DFT results

At the r²SCAN shifted to the HSE06 gap level, K8ZnTl10 (P4/nnc) shows a refractive index at 589 nm (E ⊥ c) of 3.84 and a nc(589 nm) of 3.55.
According to r²SCAN+rVV10, KNa2Sn2I7 (Imm2) has a theoretical band gap Eg of 1.06 eV.
According to r2SCAN, LiSc2Mg5 (I4/mmm) has a reflectance dip wavelength of 540 nm and a dip reflectance of 54 %.
At the r2SCAN level, AlTeS2 (R-3m) shows a σ_abs/V for a small spherical nanoparticle in water at λ = 400–700 nm of 27 μm²/μm³ and a σ_abs/V for a small spherical nanoparticle in water at λ = 700–1350 nm of 11 μm²/μm³.
At the r2SCAN level, CoRhPd (Cmcm) shows a mean net atomic charge of Co from Bader analysis of 0.35 e, a mean net atomic charge of Rh from Bader analysis of -0.21 e and a mean net atomic charge of Pd from Bader analysis of -0.14 e.
At the r2SCAN level, Ba2Cu2PaS5 (C2/m) shows a magnetic moment per atom of 0.00 μB per atom.
According to r2SCAN, Ni4Cu2Zn3 (C2/m) has a free-carrier plasma energy without interband screening of 5.16 eV, a lowest principal unscreened plasma frequency of 4.85 eV, a lowest plasmon energy of 11.42 eV, a plasmonic quality factor −ε1/ε2 at 633 nm of 0.44, a solar absorptance at zero transmittance of 35 % and a T_vis of a 10 nm film of 30 %.
At the r2SCAN level, YNi3Cu2 (P6/mmm) shows a distance between the nearest nickel and copper atoms of 2.42 angstrom and a distance between the nearest yttrium and copper atoms of 2.84 angstrom.